DFT results

crystal; symmetry; theory; remark; enthalpy of mixing ΔH_mix from the Cmmm end members Y2Cu2Sn and Y2Ag2Sn [meV atom⁻¹]
intermetallic Y2CuAgSn; Pm, #6; r²SCAN; doubtful: the cell and its end members may not have kept one structure; 13.99